Calculated properties

compound, case, theory, result
Ge(OH)₂F-GeH₃(aq), "starting species, no attack yet on the dash-marked bond", ωB97M-V/SMD//B3LYP-D4, Ge-Ge Wiberg bond order (bond to the leaving group) 0.90; intrinsic atomic orbital charge on the central Ge 1.41 e; intrinsic atomic orbital charge on the leaving Ge 0.30 e; HOMO energy -10.371 eV; LUMO energy (may be a diffuse state) 0.717 eV
the second transition state in the aqueous cleavage of the Ge-Ge bond of Ge(GeH3)(OH)2-GeH3 (a cluster model of germanium) by OH⁻, "6 further explicit waters, etchant at 1 mol/L, associative path; at this point: Ge-Ge breaks", ωB97M-V/SMD//B3LYP-D4, Ge-Ge Wiberg bond order (bond to the leaving group) 0.24; intrinsic atomic orbital charge on the central Ge 1.26 e; intrinsic atomic orbital charge on the leaving Ge -0.34 e